- WV$_2$ZrN$_2$ in Pmma, no. 51: r2SCAN volume 11.8 A^3/atom